First-principles data

formula & space group & system & functional & remark & result \\
\hline
Rb2CaZnF6 (rubidium calcium zinc fluoride) & No. 225 & substitutional O on the F site, 1 in 24 & DFT (PBEsol) & - & ΔE_sub 4.2 eV \\
Cd5ZnS5Te & No. 8 & - & r2SCAN meta-GGA & - & cell parameter a 15.47 Å; b-axis length 4.172 Å; c-axis lattice parameter 9.945 Å \\
MgCd3Zn2O6 (magnesium cadmium zinc oxide) & No. 6 & neutral Zn antisite on the Cd site (site 2 of 3), 24-atom cell, from the pure elements & HSE06 hybrid DFT & doubtful: it includes the strain energy of another functional's geometry & defect formation enthalpy ΔHf -1.1 eV \\
intermetallic SrAg9Zn3 & No. 12 & neutral interstitial O atom, 26-atom cell & vdW-DF3-opt2 & - & density of states N(E) averaged over approximately EF ± 0.4 eV 0.311 states/eV per atom \\